Calculated properties

crystal & space group & system & method & volume [Å3/atom] \\
\hline
PrBa$_2$SbO$_6$ & R$\bar{3}$ & - & r²SCANh & 15.9 \\
SrNa$_2$O$_2$ & P$\bar{3}$m1 & - & r²SCAN & 15.0 \\
AlNiTh & P$\bar{6}$2m & - & r²SCAN & 19.3 \\
Ti$_3$Ge & P6$_3$/mmc & NM calculation & r²SCAN & 15.9 \\